Calculated properties

DFT-r2SCAN run on Ni2Si in Pnma, free-standing 0.76 nm diameter [001] nanowire, 30 atoms per repeat, as Ni20Si10 (remark: not checked against measurements; magnetic here, unlike the bulk, perhaps spuriously) finished: excess energy with respect to bulk at 0 K = 0.799 eV per atom, surface excess energy based on nominal area at 0 K = 2.29 J/m²
rev-vdW-DF2 run on atomic H adsorbed on Mo(110) precovered with 1.7 PhMe per nm², 1.75 nm² cell (remark: this method missed its lab check on clean surfaces; the search may have missed a lower arrangement of the layer) finished: E_f [reference species: H2(g)] = -0.73 eV
PBEsol on r2SCAN geometries run on ditantalum carbide (Ta2C) in P-3m1, trigonal, Pt diffusing by the vacancy mechanism, on Ta's site, paired with a vacancy of Ta (remark: not checked against measurements; the host rearranges differently round the pair and the lone vacancy) finished: solute–vacancy binding energy (positive = attractive) = 1.14 eV
DFT-PBEsol run on ruthenium monoaluminide (RuAl) in Pm-3m, cubic, kink in a step parallel to the [1-11] direction on the (110) facet, unreconstructed, from the vicinal (6 5 -2) surface with kinks 8.6 Å apart and terraces 8.0 Å wide, the sort of kink that has 0.5 fewer Al atoms than the crystal and its terraces would have, for the Al atom with 8 neighbours within 3.09 Å finished: z − z_bulk (z along the outward normal of the vicinal surface) = -0.09 angstrom, average bond length change relative to bulk = -0.9 %
DFT-PBEsol run on Co in P63/mmc, step along [1-210] (that of faces tilted towards (10-10)) on the (10-11) surface, unreconstructed, terrace ending in a close pair of planes, one layer high, from the vicinal (20-21) surface with terraces 8.0 Å wide, lowest-energy edge termination in PBEsol, whose least coordinated atom is Co with 8 neighbours, mean over the Co atoms with 8 neighbours within 2.92 Å finished: z − z_bulk (z along the outward normal of the vicinal surface) = -0.08 angstrom, average bond length change relative to bulk = -1.1 %, occupied d-band center relative to the Fermi level = -2.02 eV, local magnetic moment = 1.75 Bohr magnetons
rev-vdW-DF2 run on NH3(ad) on an Ir(211) slab preloaded with 1.6 C5H4Et groups per nm², 1.82 nm² cell finished: shortest interfacial N–Ir bond, adsorbate N to surface Ir = 2.15 angstrom, d_max(N-H) within the adsorbate = 1.03 angstrom
r2SCAN on HSE06 geometries run on wurtzite aluminium nitride in P63mc, hexagonal, Zr_Al-Mg_Al, charge -1, spin 1/2, about Cs symmetry, nucleus: N with 3 Al at 1.84 to 1.88 Å and 1 Zr at 2.13 Å, 2.13 Å from the atom with the most spin, mean of 2 alike finished: ¹⁴N nuclear quadrupole coupling constant = -0.70 MHz, N↑ − N↓ in the atom's Voronoi cell = 0.048 electrons
DFT-r2SCAN run on amorphous In-Zn oxide (In:Zn = 5:1), O atom (bonded to 4 In; 3.56 Å from the defect) at an O vacancy holding one H (charge -1; as H on metal; the missing O was bonded to 3 In; nearest metals In at 1.8 Å, In at 2.1 Å, In at 2.4 Å, In at 3.4 Å and In at 3.6 Å) (remark: not checked against measurements; a learned potential made the glass; it may ionize in a larger cell; metals trap two of the electrons, and in HSE06 such forms are almost never as stable as charge +1; without the cell's charged background, about 0.2 eV higher per unit of positive charge; with the core hole its sign may differ) finished: initial-state O 1s core-level shift (CLS) from the mean O binding energy in the defect-free film = 0.02 eV, change in the atom's initial-state O 1s binding energy on introducing the defect = -0.09 eV
PBEsol on r2SCAN geometries run on Ru2Al3 in I4/mmm, tetragonal, Mg_Ru, rich limits set by the pure elements or spontaneous vacancies, ignoring other compounds (remark: not checked against measurements) finished: heat of solution of bulk magnesium at the Ru-rich limit = 1.92 eV, heat of solution of bulk magnesium at the Al-rich limit = 0.25 eV
r2SCAN+rVV10 run on α-cristobalite SiO2(101) with 4.9 single silanols per nm², etch step (*NH)Si(CH3)3 + HF(g) → *NH2 + SiF(CH3)3(g) (HF breaking the last Si-N back bond), 1.63 nm² cell (remark: this method missed its lab check on barriers; a higher saddle may lie on the way; the saddle covers only a later part of the step) finished: energy barrier from the adsorbed reactants to the transition state = 0.55 eV, barrier height relative to the separated reactants = -0.32 eV, ΔE_overall (maximum of later-state minus earlier-state energy, incl. desorption) = 0.55 eV
r2SCAN+rVV10 on rescaled rev-vdW-DF2 geometries run on Mo substituted for one N atom 4.8 Å below the N-terminated ε-TaN(10-11) surface, Mo relaxes off the site (remark: the same calculation in rev-vdW-DF2 missed its lab check on pure metals; metastable, as a structure with a displaced host atom lies over 1 eV lower) finished: E_sub(Mo_N), references solid Mo and gaseous NH3 − 3/2 H2 = 9.41 eV
DFT-PBEsol run on Y- and W-codoped o-ZrO2 (Pca2₁), Y at 6.25% and W at 3.12% of the cation sublattice, stress-free, one quasi-random Zr29Y2WO64 cell (remark: not checked against measurements) finished: polycrystalline bulk modulus in the Hill approximation = 198 GPa, GH = 99 GPa
RPBE//r2SCAN+rVV10 run on β-ZrF4(100) with one extra ZrF4 unit, ligand transfer F* + HBr → Br* + HF, which hands Br to the added Zr atom (originally bonded to 6 F), 1.54 nm² cell (remark: r2SCAN+rVV10 missed its lab check on barriers) finished: intrinsic activation energy (relative to the adsorbed reactant) = 0.42 eV, TS energy relative to separated reactants = 0.43 eV, activation energy of the reverse reaction, measured from the adsorbed products = 0.16 eV
LAK on r2SCAN geometries run on amorphous mixed oxide of indium, gallium and zinc in the atomic proportions 2:3:1, Ga atom (bonded to 5 O; 3.95 Å from the defect) at interstitial H (charge -1; as a hydroxyl; nearest metals Ga at 2.3 Å, Zn at 2.5 Å, In at 2.6 Å, Ga at 3.1 Å and In at 3.1 Å) (remark: such values missed their lab check; a learned potential made the glass; metals trap two of the electrons, and in HSE06 such forms are almost never as stable as charge +1; includes a lasting rearrangement of the glass) finished: ⁷¹Ga quadrupolar coupling constant C_Q = 12.9 MHz
PBE0-D3(BJ)//ωB97X-D3(BJ) run on encounter complex for gas-phase conversion of HfHCl3 and AlH3 into HfH2Cl2 and AlH2Cl by ligand exchange, singlet (remark: not checked against measurements) finished: 298 K enthalpy referenced to the isolated reactants = -161.5 kJ mol⁻¹
CCSD(T)//ωB97X-D3(BJ) run on gas-phase dissociative ionization e⁻ + SiMe2(NHtBu) → SiMe2 + NHtBu⁺ (rearranged) + 2 e⁻ (remark: not checked against measurements) finished: thermodynamic threshold energy at 0 K = 8.21 eV
LC-ωPBE-D3(BJ)/SMD//B3LYP-D4 run on OH⁻-induced splitting of NbO(OH)2-ONbO(OH)2 (Nb2O5 model cluster) at its Nb–O bond under aqueous conditions, 3 further explicit waters, etchant at 1 mol/L, hydrolysis (remark: this method missed its lab check; in ωB97M-V/SMD it lies below a neighboring minimum, so is no barrier from that side; includes the metal's uptake of water; the metal may hold too few waters; forms with a further bridge, which can be much lower, were left out) finished: ΔG(separated reactants → TS) at 25 °C for Nb–O rupture = -48.5 kJ mol⁻¹
rev-vdW-DF2 run on sublimation Ga2(C7H16NO2)2(Me)4(s) → Ga2(C7H16NO2)2(Me)4(g) (C7H16NO2 has SMILES COCCNCC(C)(C)[O-]), molecular crystal, space group P-1, 2 formula units per primitive cell, hypothetical packing copied from the Al analogue (remark: this method missed its lab check on differences between like compounds; this functional's sublimation energies depend on the pseudopotentials) finished: E_sub (no ZPE or thermal corrections) = 149.0 kJ mol⁻¹, ΔH_sub(298 K) estimated as ΔE_static − 2RT = 144.1 kJ mol⁻¹, energy cost of breaking up the lattice into free molecules without geometry relaxation = 157.0 kJ mol⁻¹, ΔE_relax (isolated molecule, crystal geometry → optimized geometry) = -8.0 kJ mol⁻¹
DFT-r2SCAN run on an O vacancy near the interface of amorphous SiO2 on β-Ga2O3(-201), 1.7 Å into the β-Ga2O3 from interface 1, total charge +2, reaction: H in the O vacancy + H on a nearby anion → the vacancy + H2 (remark: one path at one site in one model; the reactants have a lower arrangement; not checked against measurements) finished: ΔE‡ (forward) = 1.07 eV, reaction energy, ΔE = 0.44 eV
r2SCAN+rVV10 run on (0001) surface of ruthenium with every fcc hollow occupied by one hydrogen atom, N atom (in a molecule with no bond to the surface; bonded to 2 N) of intact adsorbed benzotriazole, coverage 0.99 per nm² finished: N-N bond length (min) = 1.29 angstrom, d_max(N–N) = 1.36 angstrom, height above the topmost non-hydrogen atom of the adsorbate-free surface = 3.6 angstrom
DFT-r2SCAN run on zinc blende SiGe in F-43m, cubic, Sb_Si-B_Ge, an ordered alloy, charge 0, C3v symmetry finished: average distance between the defect B and its 3 neighbouring Si atoms in a supercell of 64 lattice sites sampled at a single k-point = 2.082 angstrom, total spin magnetic moment = 0 Bohr magnetons
r2SCAN-D4//ωB97X-D3(BJ) run on reactant complex of the gas-phase abstraction Rh(EtCp)(CO)2 + NH2 → Rh(cyclo[C(CHCH3)CHCHCHCH])(CO)2 + NH3, doublet (remark: not checked against measurements) finished: 298 K enthalpy referenced to the isolated reactants = -21.5 kJ mol⁻¹
r2SCAN+rVV10 run on clean GaN(10-10), C atom (bonded to 3 H and Al; one of 2 alike) of intact adsorbed AlMe3, coverage 1.01 per nm² (remark: partly dissociated, with a bond stretched by over 18%; at best metastable, as a reacted form is lower) finished: shortest C-H bond distance = 1.09 angstrom, d_max(C–H) = 1.10 angstrom, d(C–Al) = 1.95 angstrom, height above the topmost non-hydrogen atom of the adsorbate-free surface = 2.9 angstrom
DFT-r2SCAN run on tungsten monocarbide (WC) in P-6m2, hexagonal, boron trapped by the tungsten vacancy, B next to 2 C finished: minimum B-C distance = 1.55 angstrom, B offset from the closest perfect-lattice W position (a vacancy) = 1.39 angstrom